DFT results

With PBEsol on HSE06 geometries, we obtain for Cu replacing Si in beta-SiC (3C polytype, charge -1, spin 1, about C3v symmetry, nucleus: C with 3 Si at 1.82 Å and 1 Cu at 1.99 Å, 1.99 Å from the atom with the most spin) an A_iso(¹³C) of -0.86 MHz, a b(¹³C) (where A∥ = a + 2b) of -0.40 MHz and an atomic spin population (Voronoi partitioning) of 0.051 electrons.
Calculations on Ir on C's site in C (Fd-3m) (charge 0, spin 1/2, about C3v symmetry, nucleus: C with 3 C at 1.50 Å and 1 Ir at 1.84 Å, 1.84 Å from the atom with the most spin) with r2SCAN on HSE06 geometries (remark: in a test radical the isotropic part was over 25% off the all-electron value) yield an A_iso(¹³C) of 66.9 MHz and a b(¹³C) (where A∥ = a + 2b) of 36.2 MHz.